We ran TASK on r2SCAN geometries on InGaZnO4 (R3m) with V on 11.1% of the Zn sites (1.4×10²¹ cm⁻³) (crystal with Ga and Zn in separate layers, periodic array of neutral dopants, at the undoped r2SCAN lattice, no spin-orbit coupling) (remark: not checked against measurements) and found that its mean energy of the third-lowest majority-spin V d level in the conduction band (above the valence band edge) is 5.30 eV, its bottom of the third-lowest majority-spin V d level in the conduction band (above the valence band edge) is 5.00 eV, its top of the third-lowest majority-spin V d level in the conduction band (above the valence band edge) is 5.56 eV, its filling of the third-lowest majority-spin V d level in the conduction band is 0.0 % and its share on V of the third-lowest majority-spin V d level in the conduction band is 57 %.